Simulation summary

At the optB88-vdW//rev-vdW-DF2 level, the reaction Ru(dmbd)(CO)3* + O* → Ru(dmbd)(CO)2* + CO2* on Ru(0001) precovered with 7.5 O per nm² (1.59 nm² cell, dmbd: 2,3-dimethylbutadiene) (remark: the same calculation in rev-vdW-DF2 missed its lab check on clean surfaces' barriers; the barrier may be too high, as the path starts above the reactants' lowest state; only an estimate, as no saddle converged; the clean surface's cell may differ in width; the clean surface's value is doubtful) shows a difference in gas-referenced transition-state energy between the covered and clean surfaces (covered − clean) of 3.08 eV.